## HfNi4Pt [F-43m]
SevenNet-l3i5 (machine-learned potential) results
E_form: -0.5 eV atom⁻¹

## ScIr2NiB [P4/mmm]
PBEsol results
E_form: -0.6 eV atom⁻¹

## monoclinic PdKCsI2Cl2 [P2/m, No. 10]
SevenNet-l3i5 (machine-learned potential) results
E_form: -1.3 eV atom⁻¹

## CdHgMn2Te4 [P3m1]
SCAN results
remark: not the ground state; doubtful: it includes the strain energy of another functional's geometry
E_form: -0.4 eV atom⁻¹

## tetragonal Ti4Sc3HfP4 [I4mm, No. 107]
PBEsol results
E_form: -1.2 eV atom⁻¹

## orthorhombic Ag3Zr6Ti2Hf [Cmmm, No. 65]
r2SCAN results
E_form: -0.1 eV atom⁻¹

## tetragonal MnCrTa2 [P4/mmm, No. 123]
HSE06 results
E_form: 0.4 eV atom⁻¹

## orthorhombic KO2Cl [Cmcm, No. 63]
PBEsol results
E_form: -0.8 eV atom⁻¹

## tetragonal ZrSc2In2 [I4/mmm, No. 139]
SevenNet-l3i5 (machine-learned potential) results
E_form: -0.2 eV atom⁻¹

## Rb2Pt [Fm-3m]
PET-MAD-S 1.6+D3(BJ) (machine-learned potential) results
E_form: 0.0 eV atom⁻¹

## rhombohedral HgAs4Sb4S [R3m, No. 160]
LDA results
remark: doubtful: it includes the strain energy of another functional's geometry
E_form: 0.1 eV atom⁻¹

## rhombohedral GaInTe2 [R3m, No. 160]
rVV10 results
E_form: -0.3 eV atom⁻¹

## rhombohedral Al5P3BiSb [R3m, No. 160]
r2SCAN results
E_form: -0.4 eV atom⁻¹

## rhombohedral ZrHfGeP [R3m, No. 160]
HSE06 results
remark: doubtful: it includes the strain energy of another functional's geometry
E_form: -1.0 eV atom⁻¹

## rhombohedral Mo3NbTi [R3m, No. 160]
vdW-DF-cx results
E_form: -0.1 eV atom⁻¹

## tetragonal CdPd2Ti [P4/mmm, No. 123]
r²SCAN+D3(BJ)-ATM results
E_form: -0.5 eV atom⁻¹

## monoclinic Rb5Cs3Se4 [Pm, No. 6]
PET-OMAD-S (machine-learned potential) results
E_form: -1.0 eV atom⁻¹

## monoclinic BiHgSbF8 [Cm, No. 8]
r²SCAN+SOC results
E_form: -2.2 eV atom⁻¹

## orthorhombic SnMg2GeN4 [Pmn21, No. 31]
LDA results
remark: doubtful: it includes the strain energy of another functional's geometry
E_form: -0.7 eV atom⁻¹

## rhombohedral Cd3HgSeTe3 [R3m, No. 160]
N12 results
E_form: -0.3 eV atom⁻¹

## hexagonal WTa5N6 [P-6, No. 174]
LDA results
remark: doubtful: it includes the strain energy of another functional's geometry
E_form: -1.4 eV atom⁻¹

## tetragonal ZnLaSi [I41md, No. 109]
MACE-MPA-0 (machine-learned potential) results
E_form: -0.7 eV atom⁻¹

## monoclinic NaO3 [P21, No. 4]
MACE-MPA-0 (machine-learned potential) results
E_form: -0.8 eV atom⁻¹

## cubic Cu2ScMg [Fm-3m, No. 225]
TM results
E_form: -0.1 eV atom⁻¹